Computed values

| Compound | Space group | Case | Theory | Remark | Result |
|---|---|---|---|---|---|
| wurtzite GaN | P63mc | Li on Ga's site next to Sc on Ga's site, charge -2, Cs symmetry, local vibrational mode: the 6th highest of 9, mainly a stretch of N-Li, in a phonon gap | r2SCAN | its lab check passed, but had no case like this | isotope shift of the harmonic wavenumber (⁶Li in place of ⁷Li at the defect's Li) 23.0 cm-1; isotope shift of the harmonic wavenumber (¹⁵N in place of ¹⁴N at an N 2.05 Å from the defect's Li) -6.4 cm-1 |
| 4H-SiC | P63mc | P on Si's site next to Ti on Si's site, 4H polytype, charge 0, C1 symmetry, local vibrational mode: the only one, mostly of atoms other than the defect's P, in a phonon gap | r2SCAN | its lab check passed, but had no case like this | isotope shift of the harmonic wavenumber (¹³C in place of ¹²C at a C 1.76 Å from the defect's P) -17.2 cm-1 |
| AlN (aluminum nitride) | - | H-vacancy pair (H(i)–V(N)), charge -2, Cs symmetry, local vibrational mode: the 2nd highest of 3 | r2SCAN | - | isotope shift of the harmonic wavenumber (D in place of the defect's H) -392.0 cm-1; harmonic H/D wavenumber ratio (D in place of the defect's H) 1.370 |